When the dissociation of adsorbed MoF2 into adsorbed MoF and F on Mo/N-terminated β-Mo2N(001) is calculated with optB88-vdW//rev-vdW-DF2 (remark: the same calculation in rev-vdW-DF2 missed its lab check), the ETS − EIS, with the adsorbed reactant as initial state is 0.74 eV.
When the reaction [C5H7O2]* + Mo(CO)6 → [C5H7O2]Mo(CO)5* + CO at a full inhibitor layer of acetylacetone (enol) (bound by Hacac + NH2* → C5H7O2* + NH3; 3.4 per nm²) on amorphous Si3N4 surface with 4.3 NH2 nm⁻² and 4.3 NH nm⁻² (10 Pa gas pressure, 1.16 nm² cell) is calculated with transition-state theory on optB88-vdW//r2SCAN+rVV10 (remark: not checked against measurements; its edge-sharing tetrahedra may be unusually reactive; one patch of a glass that a learned potential made; the slab has a lower form; with estimated vibrations), the Arrhenius activation energy for reaction from the adsorbed state (250 °C) is 1.09 eV, the log10(k/s⁻¹) from the adsorbed state at 250 °C is 2.7, the log10(k_rev/s⁻¹) at 250 °C is 9.6 and the log10 of the reaction probability at 250 °C is -8.8.
We ran HSE06 ΔSCF on an O atom (bonded to 2 Si at 1.59 to 1.63 Å with an angle of 154°; 2.6 Å from the defect's centre; 0.4 Å into the amorphous Si4O5N2 from the interface) at interstitial H (charge +1; 1.0 Å into the Si from the interface) in a stack of Si4O5N2 on Si(001) (remark: atoms' shifts narrowly missed their lab check; one small model of the interface) and found that its O 1s CLS vs. mean BE inside defect-free a-Si4O5N2 is 0.18 eV.
We ran CCSD(T) with measured sublimation enthalpies on the reaction Mo(C6H6)2(g) → Mo(s) + 2 C6H6(g) and found that its heat of reaction at 298 K (ΔH) is -1.64 eV.
When gaseous Ir(O)H2 (name: dihydridooxoiridium) is calculated with ωB97M-V//ωB97X-D3(BJ), the energy of the relaxed cation relative to the cation at the neutral geometry is -0.76 eV and the anion relaxation energy (E_relaxed − E_neutral geometry) is -0.19 eV.
We ran r2SCAN-D4//PBE0-D3(BJ) on the gas-phase reaction TaCl5 + H2 → TaHCl4 + HCl (remark: not checked against measurements; the saddle lies below the separated products) and found that its single-step enthalpy barrier at 298 K from separated reactants is 110.2 kJ mol⁻¹.
We ran optB88-vdW//rev-vdW-DF2 on the reaction AlH(acac)* → Al(acac)* + H* on Al/Ir-terminated IrAl(110) (acac: acetylacetonate) (remark: the same calculation in rev-vdW-DF2 missed its lab check; a bond is so stretched that an adsorbate may be little more than its pieces) and found that its ETS − EIS, with the adsorbed reactant as initial state is 0.21 eV.
We ran HSE06-D3(BJ)//r2SCAN+rVV10 on bis(cyclopentadienyl)cobalt adsorbed on a full inhibitor layer of acetic acid (bound by AcOH + OH* → C2H3O2* + H2O; 3.4 per nm²) on amorphous SiO2 film surface with an areal OH density of 4.1/nm² (1.45 nm² of surface per supercell) (remark: not checked against measurements; one patch of a glass that a learned potential made; the slab has a lower form) and found that its adsorption energy of the intact molecule, negative when bound is -0.64 eV.
When the reaction butanal → C4H7O* + H* (as an enolate) on amorphous MoO3 surface bearing 4.1 OH groups per square nanometer, a model of the native oxide on Mo metal (10 Pa gas pressure, 1.46 nm² cell) is calculated with transition-state theory on optB88-vdW//r2SCAN+rVV10 (remark: r2SCAN+rVV10 missed its lab check on sticking probabilities; one patch of a glass that a learned potential made; with estimated vibrations), the log10(k/s⁻¹) from the adsorbed state at 250 °C is -1.5.
When a C atom (bonded to 3 F and C; one of 2 alike) of intact adsorbed hexafluoroacetylacetone (enol) on Ir(111), with a quarter layer of O in fcc hollows (2×2) (coverage 0.98 per nm²) is calculated with PBEsol ΔSCF on r2SCAN+rVV10 geometries (remark: not checked against measurements; a bond of the surface opens), the core-level C 1s binding-energy shift (relative to C bonded to 3 F and C in gaseous Hhfac, 1.34, 1.34, 1.34 and 1.52 Å from its heavy neighbours, after adding the adsorbate-free surface's work function) is -1.82 eV.
We ran ωB97X-D3(BJ) on gaseous MgCl(OiPr)⁺ (doublet, cation of: chloro(isopropoxo)magnesium) and found that its d(Mg–Cl) is 2.128 Å, its d(Mg–O) is 1.904 Å and its chlorine–magnesium–oxygen angle is 176 degrees.
When dissociative electron capture by gaseous SiCl2(OH) to give SiCl(OH)⁻ and atomic chlorine is calculated with B2GP-PLYP-D3(BJ)//ωB97X-D3(BJ) (remark: not checked against measurements), the 0 K thermochemical limit for the reaction is 2.30 eV.
We ran binary-encounter-Bethe (BEB) theory on Hartree-Fock orbitals with an ωB97M-V threshold on gaseous InF3(NHMe2) (name: (dimethylamine)trifluoroindium) (remark: not checked against measurements) and found that its maximum total ionisation cross section by electron impact is 13.1 Å² and its electron ionization (EI) cross-section peak energy is 104 eV.
When Ce-substituted HfO2 (monoclinic, P21/c) with a Ce cation fraction of 12.5% (+2% biaxial strain relative to the polar phase's (111) plane, lowest-energy orientation for this phase, one Hf28Ce4O64 SQS cell) is calculated with DFT (PBEsol) (remark: not checked against measurements), the mean static dielectric constant at fixed strain is 21.6, the static permittivity normal to the film at fixed strain, with its long axis at about 55° to the film's normal, its twofold axis at about 55° to the film's normal and the normal within its obtuse angle is 22.5, the mean optical dielectric constant is 5.46, the minimum principal static dielectric constant (clamped, constant strain) is 18.7, the intermediate principal value of the clamped static dielectric tensor is 22.5 and the largest principal static dielectric constant at fixed strain is 23.7.
When single Fe atom on freestanding 1H-MoS2 monolayer with an S divacancy formed by removing the top and bottom S atoms of one column is calculated with RPBE on r2SCAN+rVV10 geometries (remark: the same calculation in r2SCAN+rVV10 missed its lab check), the depth of the deepest binding site below the free-atom energy (positive if bound) is 2.89 eV, the relative energy of the permeation transition state (reference: isolated atom) is -0.34 eV, the most favorable site energy, adatom on the perfect sheet as reference is -1.32 eV and the saddle-point energy for permeation through the sheet, relative to an adatom on the pristine sheet is 1.23 eV.
We ran RPBE//rev-vdW-DF2 on the reaction CH3* → CH2* + H* on Al-terminated RuAl(100) precovered with 5.6 CH3 per nm² (slab area 1.07 × 10⁻¹⁴ cm² per cell) (remark: the layer rearranges into a higher form than its reference, and a lower one may exist) and found that its ETS − EIS, with the adsorbed reactant as initial state is 1.79 eV.